We ran MACE-MPA-0 (machine-learned potential) on Hf2KLaO6 in Amm2, orthorhombic and found that its formation enthalpy is -3.45 eV/atom. We ran MACE-MPA-0 (machine-learned potential) on In3Ir4Ti in I4/mmm, tetragonal and found that its formation enthalpy is -0.30 eV/atom. We ran PET-OMat-S (machine-learned potential) on UPt4Ag in F-43m and found that its formation enthalpy is -0.55 eV/atom. When Sn5C3Ge2 in P3m1 is calculated with r2SCAN, the formation enthalpy is 0.70 eV/atom. We ran PET-OMAD-S (machine-learned potential) on AlIn3PSb3 in P3m1, trigonal and found that its formation enthalpy is -0.08 eV/atom. We ran r2SCAN on La2IrO5 in I4/m and found that its formation enthalpy is -2.68 eV/atom. When Bi5S4Se in Immm, orthorhombic is calculated with r2SCAN, the formation enthalpy is -0.11 eV/atom. When AlZn7 in Fm-3m, cubic is calculated with PET-OMAD-S (machine-learned potential), the formation enthalpy is 0.02 eV/atom. We ran HSE06 on Hf3C2 in P4/mbm (remark: doubtful: it includes the strain energy of another functional's geometry) and found that its formation enthalpy is -0.31 eV/atom. When NbW2Mo3Co7 in R3m is calculated with PBEsol, the formation enthalpy is -0.08 eV/atom. We ran PBEsol on La4SSe2W in Fmmm, orthorhombic and found that its formation enthalpy is -1.15 eV/atom. When Au3CuNi2Sn6 in P-31c, trigonal is calculated with r2SCAN, the formation enthalpy is -0.16 eV/atom. We ran LDA on CdMgSe3TeZn2 in Pm, monoclinic (remark: doubtful: it includes the strain energy of another functional's geometry) and found that its formation enthalpy is -0.59 eV/atom. We ran r2SCAN on Zr3TiNb2Ge4 in Amm2 and found that its formation enthalpy is -0.79 eV/atom. When SrGeF6 in R-3 is calculated with HSE06, the formation enthalpy is -3.22 eV/atom. When AgBeNaSe4Si in C2, monoclinic is calculated with PBEsol, the formation enthalpy is -0.53 eV/atom. We ran MS-B86bl on YCuO3 in R-3c (remark: doubtful: it includes the strain energy of another functional's geometry) and found that its formation enthalpy is -1.89 eV/atom. We ran PET-OMat-S (machine-learned potential) on Co4Fe3Ni5 in Pmm2, orthorhombic and found that its formation enthalpy is -0.05 eV/atom. When Bi4Br2O6Sr in I4/mmm, tetragonal is calculated with SevenNet-0 (machine-learned potential) (remark: doubtful: it includes the strain energy of another functional's geometry), the formation enthalpy is -1.46 eV/atom. When HgLi2S2Se2Si in Fmm2, orthorhombic is calculated with BEEF-vdW, the formation enthalpy is -0.81 eV/atom. When CdGeRb2 in Cmcm, orthorhombic is calculated with r2SCAN, the formation enthalpy is -0.19 eV/atom. We ran WC on cubic O3SnTi in Pm-3m, cubic (optimized from Pm-3m input geometry) and found that its formation enthalpy is -2.29 eV/atom. We ran TM on CuInSn8 in C222, orthorhombic (remark: doubtful: it includes the strain energy of another functional's geometry) and found that its formation enthalpy is -0.03 eV/atom. When C4In4Si in P63mc, hexagonal is calculated with r2SCAN, the formation enthalpy is 0.78 eV/atom.